HfZrC2 (P-3m1, no. 164), neutral Zr self-interstitial, cell size N_atoms = 36
functional: vdW-DF-cx
density of states within about 0.4 eV of the Fermi energy: 0.215 states/eV per atom

CaGeN (P4/nmm, no. 129), neutral Ge on the Ca site, cell size N_atoms = 24
functional: optB88-vdW
density of states within about 0.4 eV of the Fermi energy: 0.167 states/eV per atom

Y3Sc2 (R-3m, no. 166), neutral Y on the Sc site, cell size N_atoms = 35
functional: r2SCAN
density of states within about 0.4 eV of the Fermi energy: 1.611 states/eV per atom

Ti10Si7 (P-31m), As substituting for Si (12-fold site), 1 in 14
functional: r²SCAN+D3(BJ)-ATM
density of states within about 0.4 eV of the Fermi energy: 0.635 states/eV per atom